Simulation summary

crystal  symmetry  case  method  remark  electron effective mass [m_e]  lab value
AlSc4AgSe8  P-42m, no. 111  +2.4% uniaxial strain along [100], other dimensions held  r2SCAN  -  2.21  -
KRbCd2Ir2Cl12  C2  +2% uniaxial strain along [100], other dimensions held  r2SCAN  doubtful  4.78  -
SnRb2SeTe  P21/m, no. 11  -  r2SCAN  -  0.38  -
MgCoAl4O8  F-43m  -  revTPSS  -  3.28  -
TaLaBa2O6  C2/m, no. 12  -1% uniaxial strain along [100]  PBEsol  doubtful  0.77  -
LuNaTe2  R-3m, no. 166  -  vdW-DF-cx  -  0.43  -
Al2Ga6Se5S3  P3m1, no. 156  -1.5% biaxial strain in the (0001) plane  HSE06+D3  -  0.72  -
Cd4S2SeTe  C2, no. 5  -  PBEsol  -  0.07  -
C4H5N3O5  P-1, no. 2  at 3 GPa  r2SCAN+D3(BJ)  doubtful  4.17  -
SrBaGe4O6  Amm2, no. 38  -  HSE06  -  0.34  -
MnGeO4  C2/m, no. 12  -  r2SCAN+rVV10  doubtful  1.05  -
CTe2 (carbon ditelluride)  Pbcn, no. 60  at 1 GPa  LDA  -  0.53  -
C10H8N2S2  P21/c, no. 14  at 3 GPa  HSE06+D3  -  1.10  -
MgCu2TiTe4  I-42m  -  r2SCAN  doubtful  0.64  -
CaO (calcia)  Pm-3m, no. 221  -  PBEsol  -  0.58  CaO (phase not stated): electron mass 0.68 m_e (700 to 800 K, polaron, Hall mobility)
InZnGeN3  Cc, no. 9  -  HSE06  -  0.17  -